First-principles data

Task: estimate the HSE06 result for In-site P in free-standing InSe single layer (remark: such sites, shapes and spins missed their lab check).
Answer: net spin moment (charge +2) 0.0 μB, distance from the P atom to its nearest neighbour, Se (charge +2) 2.27 Å, Bader charge of the P atom (charge +2) 0.21 e, net spin moment (charge +1) 1 μB, distance from the P atom to its nearest neighbour, Se (charge +1) 2.28 Å and Bader charge of the P atom (charge +1) 0.08 e

Task: estimate the RPBE on rescaled r2SCAN geometries result for a freestanding (111) thin film (t = 1.19 nm) of Au (gold) (#225) (5 atomic layers, 300 K, current along [1-21]) (remark: not checked against measurements).
Answer: ballistic conductance per width 13.0 G₀/nm, ballistic conductance per cross-sectional area 0.833 ×10¹⁵ S/m², ratio to the bulk's ballistic conductance per area 0.996 and ratio to the bulk's conductivity (at the same constant relaxation time) 0.998

Task: estimate the HSE06-D3(BJ)//r2SCAN+rVV10 result for the etch step (*Ge)2(*GeH)SiF + HF(g) → (*Ge)(*GeH)SiF2 + *GeH (HF breaking the Si-Ge back bond; Ge in place of three of the site's Si neighbours) on Si(100)-(2×1), with one H on each dimer atom (1.18 nm² cell) (remark: r2SCAN+rVV10 missed its lab check on barriers).
Answer: activation barrier (from the adsorbed state) 1.63 eV, transition-state energy (relative to the separated reactants) 1.31 eV and reverse barrier 1.84 eV

Task: estimate the r2SCAN ΔSCF on r2SCAN+rVV10 geometries result for an F atom (bonded to Cl, and to Hf of the surface) of intact adsorbed ClF3 on a-HfO2 (6.7 OH/nm²) (coverage 0.84 per nm²) (remark: not checked against measurements; one small patch, and a learned potential made the glass; at best metastable, as a reacted form is lower).
Answer: initial-state part of the F 1s shift (relative to F bonded to Cl in gaseous ClF3, 1.71 Å from its heavy neighbour) -1.18 eV

Task: estimate the ωB97M-V/C-PCM//B3LYP-D4 result for Si-H bond cleavage in Si(GeH3)F2-H (SiGe cluster model) by aqueous HF2⁻ (3 further explicit waters, etchant at 1 mol/L, associative path) (remark: this method missed its lab check; the change with temperature is unreliable).
Answer: log10 of the Eyring rate per bond in s⁻¹ (80 °C, 1 mol/L of etchant) 7.2

Task: estimate the PBEsol result for LuTe3 (lutetium tritelluride) (#63) (r2SCAN structure, axes a < c < b) (remark: without dispersion, so weakly bound layers or chains may lie too far apart).
Answer: ballistic conductance per area (across the (001) plane) 0.506 ×10¹⁵ S/m², ballistic conductance per area (across the (100) plane) 0.505 ×10¹⁵ S/m², ballistic conductance per area (across the (010) plane) 0.0225 ×10¹⁵ S/m², ballistic conductance per area (across the (110) plane) 0.499 ×10¹⁵ S/m², ballistic conductance per area (across the (101) plane) 0.427 ×10¹⁵ S/m² and ballistic conductance per area (across the (011) plane) 0.499 ×10¹⁵ S/m²

Q: What does ωB97X-D3(BJ) give for an intermediate of the gas-phase ligand exchange NbBr5 + AlCl3 → NbBr4Cl + AlBrCl2 (singlet, with both the old and the new bonds)?
A: The Nb-Br distance (bond that the reaction breaks) is 2.73 Å, the Nb-Br Mayer bond order (bond that the reaction breaks) is 0.61, the Al-Cl distance (bond that the reaction breaks) is 2.22 Å, the Al-Cl Mayer bond order (bond that the reaction breaks) is 0.74, the Nb-Cl distance (bond that the reaction forms) is 2.61 Å and the Nb-Cl Mayer bond order (bond that the reaction forms) is 0.58.

Q: What does a collision-limit estimate on ωB97M-V//PBE0-D3(BJ) give for the gas-phase reaction BiH2(SiH3) → BiH2 + SiH3 (remark: not checked against measurements)?
A: The log10 of an upper bound on the high-pressure rate constant in s⁻¹ (200 °C) is -6.7, the log10 of an upper bound on the high-pressure rate constant in s⁻¹ (300 °C) is -2.5 and the log10 of an upper bound on the high-pressure rate constant in s⁻¹ (400 °C) is 0.4.

Task: estimate the HSE06 result for a Sc atom occupying a Si lattice site in alpha-quartz silicon(IV) oxide (remark: this charge state isn't settled).
Answer: distance from the Sc atom to its nearest neighbour, O (charge +3) 1.85 Å, displacement of the Sc atom from the lattice site (charge +3) 2.01 Å, distance from the Sc atom to its nearest neighbour, O (charge +2) 1.88 Å, displacement of the Sc atom from the lattice site (charge +2) 1.87 Å, distance from the Sc atom to its nearest neighbour, O (charge +1) 1.86 Å and displacement of the Sc atom from the lattice site (charge +1) 1.56 Å

Task: estimate the PBEsol with a finer k-mesh on r2SCAN+rVV10 geometries result for a short-circuited Pt(111)/wurtzite Al0.67Sc0.33N(0001)/Pt(111) capacitor (8 cation planes thick, ordered alloy with zigzag chains of the rarer cation, fcc Pt strained to fit the film, abrupt single-domain model, with 2/3 N added for each outermost cation at its top interface, at the top electrode) (remark: the same calculation in r2SCAN+rVV10 missed its lab check; an electrode reconstructed; includes any change in the interface's bonding).
Answer: change in the electron barrier on polarization switching (pointing away from the electrode minus toward it) 0.10 eV

Q: What does RPBE on rescaled rev-vdW-DF2 geometries give for outward H diffusion at Pt(111) (the most weakly bound atom of an adsorbed layer of 14.8 H atoms/nm² (7 per cell), with the others left on the surface, from its most stable site up to 2.15 Å deep to that on the surface) (remark: not checked against measurements)?
A: The overall barrier (without zero-point energy) is 0.24 eV.

Task: estimate the DD-RSH-CAM result for an In atom occupying an Y lattice site in YAG (yttrium aluminium garnet) (remark: a charge may not be stable).
Answer: emission width at 300 K (electron capture at charge +1) 0.85 eV

Task: estimate the HISS result for a regular Si-O bond near the interface of amorphous HfO2 on amorphous SiO2 (1.3 Å into the amorphous SiO2 from interface 1, total charge 0, reaction: Si-O + H2O → Si-OH + H-O) (remark: one path at one site in one model; not checked against measurements).
Answer: forward barrier 3.94 eV, reverse barrier 1.03 eV and reaction energy (final less initial state) 2.91 eV

Q: What does r2SCAN+rVV10 give for the reaction Al* + F* + Si(CH3)3(OCH3)(g) → Al(OCH3)* + SiF(CH3)3(g) at a top Al atom (originally bonded to 3 O and 3 F) on fluorinated α-Al2O3(0001) with 15.3 F/nm² (1.37 nm² cell) (remark: not checked against measurements)?
A: The reaction energy of the ligand's uptake is -0.38 eV.

Q: What does LDA on PBEsol geometries give for randomly placed interstitial C atoms in Ir (Fm-3m) (12.0 per 100 lattice sites)?
A: The density of states at the Fermi level is 1.0 states/(eV atom).

Task: estimate the transition-state theory on rev-vdW-DF2//r2SCAN+rVV10 (no better than guessing on published processes) result for the initial uptake of HfCl4 after the inhibitor p-toluidine (100 Pa; a layer with a one-molecule gap in each cell wherever it stays) on bare tungsten(110) versus amorphous SiO2, OH coverage 4.1 nm⁻² (precursor at 10 Pa) (remark: this method missed its lab check on sticking probabilities; first steps on ideal surfaces, not a film's selectivity; one patch of a glass that a learned potential made; the slab has a lower form; this approach missed its lab check on selectivity; uptake on W(110) may be too high).
Answer: log10 of the uptake rate on W(110) over that on SiO2 (150 °C) 0.1, log10 of the uptake rate on W(110) over that on SiO2 (250 °C) 0.4 and log10 of the uptake rate on W(110) over that on SiO2 (350 °C) 1.0

Q: What does RPBE//rev-vdW-DF2 give for the reaction Ir(acac)2* + H* → Ir(acac)* + Hacac* on Si-terminated IrSi(011) (axes b < a < c) (Hacac: acetylacetone (enol), acac: acetylacetonate) (remark: this method puts whole depositions too far uphill)?
A: The reaction energy (each species adsorbed separately) is 0.09 eV.

Task: estimate the transition-state theory on optB88-vdW//r2SCAN+rVV10 result for tetrakis(dimethylamido)hafnium adsorbed on a full inhibitor layer of bis(dimethylamino)dimethylsilane (bound by SiMe2(NMe2)2 + H* → SiC4H12N* + C2H7N; 2.0 per nm²) on amorphous TiO2 with 4.1 OH per nm² (1.46 nm² cell, gas at 10 Pa) (remark: not checked against measurements; one patch of a glass that a learned potential made; with estimated vibrations).
Answer: log10 of the equilibrium fractional coverage by the intact molecule, ignoring reactions (250 °C) -4.9

Task: estimate the harmonic transition-state theory on optB88-vdW//rev-vdW-DF2 result for the elementary step TiBr3* + * → TiBr2* + Br* on Al3Ti(110) with Al termination (remark: the same calculation in rev-vdW-DF2 missed its lab check on barriers; no saddle was found on the path).
Answer: log10 of the backward rate constant in s⁻¹ (300 °C, per site at unit coverages) 12.6

Q: What does optB88-vdW//rev-vdW-DF2 give for the reaction TiCpCl2* → TiCpCl* + Cl* on Al-terminated γ-TiAl(110) (remark: the same calculation in rev-vdW-DF2 missed its lab check)?
A: The activation barrier from the adsorbed reactant is 0.31 eV.

Task: estimate the r2SCAN+rVV10 result for the 2×1-reconstructed Si0.5Ge0.5(100) surface, one H on each dimer atom, after it has adsorbed 3.3 HCl per nm² (1.23 nm² cell) (remark: a rebuilt layer, which a real surface needn't reach; one random arrangement of the alloy).
Answer: mean Bader charge before the modification (surface Si bonded to 1 H of the added atoms) 0.47 e, mean Bader charge after the modification (surface Si bonded to 1 H of the added atoms) 1.16 e, mean length of the intact back bonds to Ge, Si before the modification (surface Si bonded to 1 H of the added atoms) 2.381 Å and mean length of the intact back bonds to Ge, Si after the modification (surface Si bonded to 1 H of the added atoms) 2.369 Å

Q: What does ωB97M-V/SMD//B3LYP-D4 give for F⁻-mediated splitting of Ge(SiH3)2(OH)-SiH3 (SiGe model cluster) at its Ge–Si bond under aqueous conditions (3 further explicit waters, etchant at 1 mol/L, associative path) (remark: this method missed its lab check; the change with temperature is unreliable; ωB97M-V's barriers for Ge and SiGe are far above those from measured etch rates)?
A: The Gibbs energy barrier at 80 °C (largest rise from the reactants or any minimum reached first) is 153.0 kJ/mol and the log10 of the Eyring rate per bond in s⁻¹ (80 °C, 1 mol/L of etchant) is -9.8.

Task: estimate the HSE06 + Boltzmann transport with a constant mean free path result for Pt13In9 (#12) (r2SCAN structure, axes b < c < a) (remark: the same calculation in r2SCAN missed its lab check; the mean Hall coefficient's sign depends on the scattering that is assumed).
Answer: ordinary weak-field Hall coefficient at 295 K (negative if electron-like) (averaged over directions) -2.19 ×10⁻¹⁰ m³/C

Task: estimate the PBEsol on HSE06 geometries result for interstitial H (charge +1; 1.5 Å into the amorphous Si3N4 from the interface at the metal face (0001) of Al0.25Ga0.75N; nearest its centre are H at 0.0 Å, N at 1.0 Å and Si at 2.3 Å) in a stack of Si3N4 on the polar faces of Al0.25Ga0.75N (remark: atoms' shifts narrowly missed their lab check; one small model of the interface).
Answer: initial-state N 1s binding-energy shift caused by the defect (one atom 2.8 Å from the defect's centre) 0.48 eV, initial-state N 1s binding-energy shift caused by the defect (one atom 3.0 Å from the defect's centre, the lower in value of 2 sorts there) 0.39 eV, initial-state N 1s binding-energy shift caused by the defect (one atom 3.0 Å from the defect's centre, the higher in value of 2 sorts there) 0.54 eV, initial-state Si 2p binding-energy shift caused by the defect (one atom 3.1 Å from the defect's centre) 0.34 eV, initial-state N 1s binding-energy shift caused by the defect (one atom 3.1 Å from the defect's centre) 0.55 eV and initial-state N 1s binding-energy shift caused by the defect (one atom 3.2 Å from the defect's centre) 0.34 eV

Task: estimate the a mean-field microkinetic model on optB88-vdW//rev-vdW-DF2 (worse than guessing on published processes) result for thermal ALD of TaSi2 on Si-terminated TaSi2(10-12) from TaBr5, then Si3H8 (doses: 10 Pa for 2 s then 100 Pa for 10 s, with 5 s purges) (remark: this model missed its lab check; some by-products' volatility is assumed; saturation is unsure, as dense layers rebuild the surface; a dose's limit may be the assumed depth at some temperatures).
Answer: highest temperature of the ALD window (scanned from 50 to 400 °C) 350 °C

Task: estimate the HSE06 result for a complex of a N atom occupying an O lattice site and interstitial H in baddeleyite (zirconium(IV) oxide) (charge -1, spin 1/2, on the O site with 3 Zr at a mean 2.09 Å, about C1 symmetry, nucleus: Zr with 7 O at 2.09 to 2.27 Å, 3.3 Å from the atom with the most spin) (remark: hardly checked against measurements for such a metal; this charge is never the stable one; much of the isotropic part may be the PAW potential's error; the isotropic part is numerically unsure by about 3 MHz; the orbital term is left out, and may be large; the isotropic part lacks core polarization).
Answer: principal ⁹¹Zr hyperfine value (smallest in size) 18.7 MHz, principal ⁹¹Zr hyperfine value (middle in size) 36.8 MHz and principal ⁹¹Zr hyperfine value (largest in size) 40.3 MHz

Q: What does LC-ωPBE-D3(BJ)/SMD//B3LYP-D4 give for the aqueous cleavage of the Si-O bond of Si(CH3)3-OSi(OH)3 (a cluster model of a silylated oxide or low-k film) by HF2⁻ with NH4⁺ (3 further explicit waters, etchant at 1 mol/L, its parts already together, direct path with no adduct) (remark: this method missed its lab check)?
A: The Gibbs energy barrier at 25 °C (largest rise from the reactants or any minimum reached first) is 81.5 kJ/mol and the log10 of the Eyring rate per bond in s⁻¹ (25 °C, 1 mol/L of preassociated etchant) is -1.5.

Task: estimate the PBE0-D3(BJ)//ωB97X-D3(BJ) result for the gas-phase ion-pair formation e⁻ + WF5(OSiMe3) → WF4(OSiMe3)⁺ + F⁻ + e⁻ (remark: not checked against measurements).
Answer: thermochemical threshold energy at 0 K 8.98 eV

Q: What does harmonic transition-state theory on r2SCAN+rVV10//rev-vdW-DF2 give for the reaction MoOF2* → MoOF* + F* on Mo(110) (remark: the same calculation in rev-vdW-DF2 missed its lab check on barriers)?
A: The log10 of the forward rate constant in s⁻¹ (200 °C) is 7.7, the log10 of the forward rate constant in s⁻¹ (300 °C) is 8.6, the log10 of the forward rate constant in s⁻¹ (400 °C) is 9.2 and the log10 of the backward rate constant in s⁻¹ (300 °C, per site at unit coverages) is 5.3.

Task: estimate the r2SCAN-D4//ωB97X-D3(BJ) result for gaseous NH⁺ (doublet, cation of: imidogen) (remark: a ground state's spin is unsure).
Answer: electronic energy of the quartet relative to the doublet -0.21 eV

Q: What does HSE06 ΔSCF on r2SCAN geometries give for an O atom (neighbours Ga at 1.81 Å (which has 4 O), Zn at 2.04 Å (4 O), In at 2.13 Å (5 O)) in amorphous In-Ga-Zn oxide (In:Ga:Zn = 1:1:2) (defect-free, quenched sample 2) (remark: not checked against measurements; a learned potential made the glass)?
A: The core-level O 1s binding-energy shift (relative to its element's mean in the defect-free film) is -0.45 eV.

Task: estimate the HSE06+rVV10 on r2SCAN+rVV10 geometries result for one copper atom on free-standing monolayer 1H-MoSe2 with oxygen in place of one selenium of the upper face (remark: the same calculation in r2SCAN+rVV10 missed its lab check).
Answer: binding energy (at its deepest site, against the free atom, positive if bound) 1.29 eV and energy relative to an adatom on the pristine sheet (at its deepest site) -0.03 eV